{"formula": "monoclinic NbSCl2", "sg": "C2, No. 5", "xc": "HSE06+D3", "average Cl-site bond length (2 nearest neighbors) [Å]": 2.466}
{"formula": "monoclinic LiKRbAs", "sg": "P2_1/m, No. 11", "xc": "PBEsol", "atomic volume [Å³/atom]": 31.3}
{"formula": "cubic CuCo", "sg": "Pm-3m, No. 221", "case": "at 10 GPa", "xc": "LDA", "remark": "doubtful: it includes the strain energy of another functional's geometry", "enthalpy difference with respect to the P-3m1 structure [meV/atom]": 222.8}
{"formula": "tetragonal Sn2LaKO6", "sg": "I-42m, No. 121", "case": "+2% biaxial strain in the (001) plane", "xc": "PBEsol", "remark": "doubtful", "harmonic mean of the directional hole effective masses [mₑ]": 1.352}